shorted capacitor of wurtzite Al0.67Sc0.33N (0001) on Mo(110) and under Ru(0001), 8 cation planes thick, ordered alloy with zigzag chains of the rarer cation, bcc Mo and hcp Ru strained to fit the film, abrupt single-domain model, polarized away from the top interface by r²SCAN+rVV10 (remark: not checked against measurements) → zero-field OOP polarization of the mid-film geometry (layered-hexagonal ref.) 105.3 μC/cm2, mid-film electric displacement 104.7 μC/cm2, out-of-plane strain ε33 at the film's midplane (reference: bulk at the same in-plane lattice) 0.0 %, bulk-averaged out-of-plane polar cation–anion offset Δz_bulk 0.50 angstrom
w-Al0.86B0.14N(0001) parallel-plate capacitor (MoSi2(110) plates, shorted, V = 0), 8 cation planes thick, ordered alloy with zigzag chains of the rarer cation, tetragonal MoSi2 strained to fit the film, abrupt single-domain model by r²SCAN+rVV10 (remark: not checked against measurements; an electrode reconstructed) → zero-field OOP polarization of the mid-film geometry (layered-hexagonal ref.) 137.7 μC/cm2, mid-film electric displacement 136.7 μC/cm2, out-of-plane strain ε33 at the film's midplane (reference: bulk at the same in-plane lattice) 0.0 %
short-circuited Mo(110)/Hf0.5Zr0.5O2(001)/Mo(110) capacitor with a polar Pca2_1 film, 8 cation planes thick, ordered alloy, bcc Mo strained to fit the film, abrupt single-domain model, polarization counted from cubic fluorite, with Ta in place of the metal of the electrode's first plane at its top interface, polarized away from the top interface by r²SCAN+rVV10 (remark: not checked against measurements) → out-of-plane polarization Pz of the film's central structure, evaluated at zero field with cubic fluorite as the reference 55.8 μC/cm2, mid-film electric displacement 56.3 μC/cm2, out-of-plane strain ε33 at the film's midplane (reference: bulk at the same in-plane lattice) -0.1 %, bulk-averaged out-of-plane polar cation–anion offset Δz_bulk 0.29 angstrom